First-principles data

| compound | symmetry | system | theory | result | experiment |
|---|---|---|---|---|---|
| AlGa₂In₄P₇ | No. 160 | - | PET-MAD-S 1.6 (machine-learned potential) | ΔE_f -0.4 eV atom⁻¹ | - |
| indium(II) sulfide | No. 58 | shear strain of +1.5% between the [010] and [001] directions | DFT-PBEsol | electron effective mass 0.24 m_e | unstrained InS (orthorhombic, Pnnm): electron mass = 0.4 m_e |
| Zn₂MgCl₆ | No. 12 | - | HSE06+BSE | lowest direct exciton binding energy 1.035 eV; n(589 nm) with excitonic effects 1.961 | - |
| Ga₇N₂P₂Sb₃ | No. 160 | - | DFT-PBEsol | mean atomic volume 21 Å³ per atom | - |